Computed values

According to DFT (r2SCAN), the (11-20) surface of YVN2 in P63/mmc (7.7 Å film) (remark: doubtful) has an average nearest-neighbor distance ⟨dNN⟩ of 2.061 Å, a geometric slab thickness excluding atomic radii of 6.661 Å and a smallest interatomic separation of 1.869 Å. At the DFT (r2SCAN) level, a tetragonal CaPd₂InGa(100) slab in #129 (d_slab = 6.5 Å) shows an average nearest-neighbor distance ⟨dNN⟩ of 2.622 Å, a geometric slab thickness excluding atomic radii of 4.718 Å and a smallest interatomic separation of 2.421 Å. At the r²SCAN+D3(BJ) level, a sheet of TaTe5 in Cmcm (2 layers) shows an average nearest-neighbor distance ⟨dNN⟩ of 2.845 Å, a z_max − z_min of the atomic positions of 11.93 Å and a mean interlayer d-spacing of 7.138 Å. According to DFT (r2SCAN), an orthorhombic LaYGe₃(001) slab in #63 (d_slab = 4.0 Å) has an average nearest-neighbor distance ⟨dNN⟩ of 2.760 Å, a geometric slab thickness excluding atomic radii of 2.375 Å and a smallest interatomic separation of 2.550 Å. According to DFT (r2SCAN), the (001) surface of CeRuSn in C2/m (4.8 Å film) has an average nearest-neighbor distance ⟨dNN⟩ of 2.317 Å, a geometric slab thickness excluding atomic radii of 2.684 Å and a smallest interatomic separation of 2.149 Å. At the DFT (PBEsol) level, a (112̄0) slab of Ca₂SF₂ (film thickness ~10 Å, plane indexed on the ordered lattice, Zn replacing the outermost Ca atoms) shows an average nearest-neighbor distance ⟨dNN⟩ of 2.152 Å, a z_max − z_min of the atomic positions of 8.027 Å and a minimum distance d_min from a substitution site to any atom in the rest of the slab of 1.887 Å. At the DFT (r2SCAN) level, the (010) surface of ZrTiN in Pmmn (10.3 Å film) shows an average nearest-neighbor distance ⟨dNN⟩ of 2.108 Å, a geometric slab thickness excluding atomic radii of 8.432 Å and a smallest interatomic separation of 1.984 Å. According to DFT (PBEsol), a (010) slab of trisilver tetroxide (thickness ~9 Å, N replacing the outermost O atoms) has an average nearest-neighbor distance ⟨dNN⟩ of 1.999 Å, a z_max − z_min of the atomic positions of 7.712 Å and a minimum distance d_min from a substitution site to any atom in the rest of the slab of 1.974 Å. According to hybrid DFT (HSE06), a monoclinic ordered Cd₀.₆Zn₀.₄S(100) slab in #5 (d_slab = 17.9 Å) has an average nearest-neighbor distance ⟨dNN⟩ of 2.360 Å, a geometric slab thickness excluding atomic radii of 18.02 Å and a smallest interatomic separation of 2.131 Å. According to DFT (PBEsol), a (112̄0) slab of ordered HfSb₀.₅As₀.₂₅P₀.₂₅ (thickness ~8 Å, B replacing the outermost P atoms) has an average nearest-neighbor distance ⟨dNN⟩ of 2.549 Å, a z_max − z_min of the atomic positions of 6.334 Å and a minimum distance d_min from a substitution site to any atom in the rest of the slab of 2.284 Å. At the DFT (r2SCAN) level, an orthorhombic In₂VO₅(001) slab in #63 (d_slab = 15.4 Å) shows an average nearest-neighbor distance ⟨dNN⟩ of 1.935 Å, a geometric slab thickness excluding atomic radii of 13.68 Å and a smallest interatomic separation of 1.672 Å. At the DFT (r2SCAN) level, a hexagonal Ti₄C₂AsP(112̄0) slab in #187 (d_slab = 6.3 Å) shows an average nearest-neighbor distance ⟨dNN⟩ of 2.158 Å, a geometric slab thickness excluding atomic radii of 5.416 Å and a smallest interatomic separation of 2.033 Å. According to DFT (PBEsol), the (001) surface of wolframite-type NiMoO4 in P2/c (4.9 Å film) (remark: not the ground state) has an average nearest-neighbor distance ⟨dNN⟩ of 1.796 Å, a geometric slab thickness excluding atomic radii of 4.355 Å and a smallest interatomic separation of 1.767 Å. According to DFT (r2SCAN), a rhombohedral LiSnS₂(101̄0) slab in #166 (d_slab = 5.4 Å) has an average nearest-neighbor distance ⟨dNN⟩ of 2.436 Å, a geometric slab thickness excluding atomic radii of 4.476 Å and a smallest interatomic separation of 2.280 Å. At the DFT (r2SCAN) level, a trigonal Pb₂SnS₂Te(112̄0) slab in #164 (d_slab = 4.3 Å) shows an average nearest-neighbor distance ⟨dNN⟩ of 2.727 Å, a geometric slab thickness excluding atomic radii of 2.212 Å and a smallest interatomic separation of 2.620 Å. According to DFT (r2SCAN), the (10-10) surface of Hf2IrAl3 in P63/mmc (13.5 Å film) has an average nearest-neighbor distance ⟨dNN⟩ of 2.715 Å, a geometric slab thickness excluding atomic radii of 12.30 Å and a smallest interatomic separation of 2.529 Å. At the DFT (r2SCAN) level, an orthorhombic TaNb₂Si₆(001) slab in #21 (d_slab = 19.7 Å) shows an average nearest-neighbor distance ⟨dNN⟩ of 2.569 Å, a geometric slab thickness excluding atomic radii of 17.60 Å and a smallest interatomic separation of 2.536 Å. According to DFT (r2SCAN), a tetragonal Sc₄BBi₂(001) slab in #139 (d_slab = 7.5 Å) has an average nearest-neighbor distance ⟨dNN⟩ of 2.551 Å, a geometric slab thickness excluding atomic radii of 4.549 Å and a smallest interatomic separation of 2.260 Å. At the r²SCAN+D3(BJ) level, a two-dimensional structure of monoclinic CuNb₂Se₆ in #12 (1-layer-thick film) shows an average nearest-neighbor distance ⟨dNN⟩ of 2.485 Å, a z_max − z_min of the atomic positions of 3.868 Å, a unit-cell edge length a of 3.392 Å and a unit-cell parameter b of 18.61 Å. According to DFT (PBEsol), a (110) film of MgSc3Pd2 (about 12 Å thick, with Li for the outermost Mg) has an average nearest-neighbor distance ⟨dNN⟩ of 2.768 Å, a z_max − z_min of the atomic positions of 9.517 Å and a minimum distance d_min from a substitution site to any atom in the rest of the slab of 3.051 Å. According to DFT (r2SCAN), a tetragonal SrRuSn₃(100) slab in #107 (d_slab = 4.8 Å) has an average nearest-neighbor distance ⟨dNN⟩ of 2.752 Å, a geometric slab thickness excluding atomic radii of 3.430 Å and a smallest interatomic separation of 2.568 Å. At the DFT (r2SCAN) level, a hexagonal Hf₂CBi(112̄0) slab in #194 (d_slab = 8.5 Å) shows an average nearest-neighbor distance ⟨dNN⟩ of 2.409 Å, a geometric slab thickness excluding atomic radii of 7.848 Å and a smallest interatomic separation of 2.172 Å. At the hybrid DFT (HSE06) level, an orthorhombic In₂SnO₅(001) slab in #63 (d_slab = 10.5 Å) shows an average nearest-neighbor distance ⟨dNN⟩ of 2.046 Å, a geometric slab thickness excluding atomic radii of 8.513 Å and a smallest interatomic separation of 1.945 Å. According to hybrid DFT (HSE06), an orthorhombic LaCrS₃(010) slab in #62 (d_slab = 3.8 Å) has an average nearest-neighbor distance ⟨dNN⟩ of 2.370 Å, a geometric slab thickness excluding atomic radii of 3.385 Å and a smallest interatomic separation of 2.258 Å. At the DFT (r2SCAN) level, a monoclinic CuAl₁₁(100) slab in #12 (d_slab = 21.7 Å) shows an average nearest-neighbor distance ⟨dNN⟩ of 2.715 Å, a geometric slab thickness excluding atomic radii of 20.49 Å and a smallest interatomic separation of 2.590 Å. According to DFT (r2SCAN), a rhombohedral W₄Ni₉(101̄1) slab in #166 (d_slab = 7.9 Å) has an average nearest-neighbor distance ⟨dNN⟩ of 2.390 Å, a geometric slab thickness excluding atomic radii of 7.295 Å and a smallest interatomic separation of 2.272 Å. At the DFT (r2SCAN) level, a tetragonal CaNi₂SiAs(100) slab in #107 (d_slab = 6.0 Å) shows an average nearest-neighbor distance ⟨dNN⟩ of 2.392 Å, a geometric slab thickness excluding atomic radii of 4.449 Å and a smallest interatomic separation of 2.156 Å. At the DFT (r2SCAN) level, a monoclinic BaPtAuBiSb(010) slab in #11 (d_slab = 4.8 Å) shows an average nearest-neighbor distance ⟨dNN⟩ of 2.813 Å, a geometric slab thickness excluding atomic radii of 2.950 Å and a smallest interatomic separation of 2.656 Å. According to DFT (r2SCAN), a tetragonal Ag₇Cu(110) slab in #123 (d_slab = 10.1 Å) has an average nearest-neighbor distance ⟨dNN⟩ of 2.767 Å, a geometric slab thickness excluding atomic radii of 8.162 Å and a smallest interatomic separation of 2.561 Å. At the DFT (r2SCAN) level, a hexagonal Hf₄InC₂As(112̄0) slab in #187 (d_slab = 8.3 Å) shows an average nearest-neighbor distance ⟨dNN⟩ of 2.363 Å, a geometric slab thickness excluding atomic radii of 7.646 Å and a smallest interatomic separation of 2.133 Å. According to DFT (PBEsol), an orthorhombic Mn₅Co₆Si(001) slab in #71 (d_slab = 17.8 Å) has an average nearest-neighbor distance ⟨dNN⟩ of 2.389 Å, a geometric slab thickness excluding atomic radii of 15.96 Å and a smallest interatomic separation of 2.310 Å. At the DFT (r2SCAN) level, a rhombohedral In₃Se₂(101̄1) slab in #166 (d_slab = 3.5 Å) shows an average nearest-neighbor distance ⟨dNN⟩ of 2.713 Å, a geometric slab thickness excluding atomic radii of 1.685 Å and a smallest interatomic separation of 2.708 Å.